First-principles data

Compound & Space group & Case & Theory & Remark & Average electron effective mass [m₀] \\
\hline
ordered AlAs$_{0.25}$Sb$_{0.75}$ & Cm & +1.5% (010) biaxial strain & GLLB-SC & doubtful & 0.14 \\